Calculated properties

r²SCAN predicts that La$_3$CuNi$_2$O$_9$ (P$\bar{3}$c1, no. 165) has a bulk modulus B of 181 GPa.

r2SCAN+rVV10 predicts that a (11$\bar{2}$0) slab of TiRuP (P$\bar{6}$2m, no. 189) has a specific surface energy of 2.42 J/m2.